Task: estimate the r2SCAN result for the Zn₅Ni₆Y₃(001) surface (Immm, No. 71) (without spin polarization).
Answer: surface energy 1.25 J m-2

Task: estimate the r2SCAN result for the AlMn₃V₂(0001) surface (P3̄m1, No. 164).
Answer: surface energy 2.38 J m-2

Task: estimate the r2SCAN+rVV10 result for the MgCu₂SiTe₃S(112̄) surface (Cm, No. 8).
Answer: surface energy 0.54 J m-2

Q: What does r2SCAN give for the (110) surface of Nb5Te4 (I4/m)?
A: The surface energy is 0.30 J m-2.

Task: estimate the r2SCAN+rVV10 result for the (0001) surface of CaAl12O19 (P63/mmc) (remark: may be polar).
Answer: surface energy 2.04 J m-2

Q: What does r2SCAN+rVV10 give for the AlInS₂(112̄0) surface (P3m1, No. 156)?
A: The surface energy is 0.38 J m-2.

Task: estimate the r2SCAN result for the Ca(BrO₃)₂·H₂O(011) surface (P2₁/c, No. 14).
Answer: surface energy 0.33 J m-2

Q: What does r2SCAN give for the Sn₇Mn₅(110) surface (I4mm, No. 107)?
A: The surface energy is 0.84 J m-2.

Task: estimate the r2SCAN result for the wurtzite-derived zinc titanium nitride(100) surface.
Answer: surface energy 1.73 J m-2

Task: estimate the r2SCAN+D4 result for the Bi₃AsTe₆(101̄7) surface (R3m, No. 160).
Answer: surface energy 0.35 J m-2

Task: estimate the r2SCAN+rVV10 result for the (011) surface of CuS2Br6 (P-1).
Answer: surface energy 0.19 J m-2

Q: What does r2SCAN give for the (010) facet of MgV₂O₆ (magnesium metavanadate) (P1̄, No. 2)?
A: The surface energy is 0.51 J m-2.

Task: estimate the r2SCAN result for the (111) surface of Rh2HfSi (Fm-3m) (remark: perhaps lowered by a distortion).
Answer: surface energy 1.41 J m-2

Task: estimate the r2SCAN+rVV10 result for the ThBa₂Se₄(010) surface (Pbam, No. 55).
Answer: surface energy 0.66 J m-2

Task: estimate the r2SCAN result for the Zn₄Te₃Se(112̄3) surface (R3m, No. 160).
Answer: surface energy 0.42 J m-2

Task: estimate the r2SCAN+rVV10 result for the InPtSr(101) surface (Pnma, No. 62).
Answer: surface energy 0.86 J m-2